Computed values

At the TASK level, rhombohedral Ti2Cr2CN3 (11-20) (space group R-3m) (5.9 Å thick film) shows a net magnetic moment of 0.66 μB per atom. According to r2SCAN+D3(BJ), a two-dimensional crystal of monoclinic KOsOCl4 (space group C2/m) (2-layer slab) (remark: doubtful) has a net magnetic moment of 0.07 μB per atom. At the DFT-LDA level, a (110) thin film of TiRu (~9 Å thick, outermost Ti replaced by Fe) shows a net magnetic moment of 0.84 μB per atom. At the GGA-PBEsol level, cubic NaReF6 (110) (space group Fm-3m) (8.9 Å thick film) shows a net magnetic moment of 0.25 μB per atom. According to GGA-PBEsol, a (110) thin film of MoMn2Al (~8 Å thick, outermost Al replaced by Sn) has a net magnetic moment of 0.47 μB per atom. According to r²SCAN, rhombohedral MnPt2Al4 (space group R-3m) has a net magnetic moment of 0.52 μB per atom. At the r²SCAN level, the (110) surface of TaCoAl2 (space group P4/mmm) (10.0 Å film) (remark: doubtful) shows a net magnetic moment of 0.16 μB per atom. At the HSE level, the (10-10) surface of RbVBr3 (space group P63/mmc) (6.3 Å film) shows a net magnetic moment of 0.60 μB per atom.